Calculated properties

Crystal & Case & Functional & Remark & Bond dissociation enthalpy at 298 K [kJ/mol] \\
\hline
gas-phase reaction Ir(thd)(chd) → Ir(thd) + chd & chd: 1,3-cyclohexadiene, thd: 2,2,6,6-tetramethyl-3,5-heptanedionato & r²SCAN-D4//PBE0-D3(BJ) & not checked against measurements & 412.8 \\